Calculated properties

| Compound | Symmetry | Case | Method | Remark | Result |
|---|---|---|---|---|---|
| reaction Ru(CH3NC(CH2)NCH3)(Me-amd)(CO)2* → Ru(Me-amd)(CO)2* + CH3NC(CH2)NCH3* on Ru(10-11) | - | Me-amd: N,N'-dimethylacetamidinate | r²SCAN+rVV10//rev-vdW-DF2 | the same calculation in rev-vdW-DF2 missed its lab check | activation barrier from the adsorbed reactant 0.79 eV |
| C | Fd3̄m | substitutional bromine impurity, defect charge +1, carrier-phonon scattering not included | PBEsol (partly with r²SCAN force constants) + T-matrix and Boltzmann transport | the same calculation in r2SCAN missed its lab check on dopants that give free carriers; rough, as it's largely extrapolated to long waves; from a small supercell, whose images affect the defect strongly; the force constants are rough | lattice thermal conductivity at 300 K (1e21 defects/cm³) 119 W/(m K) |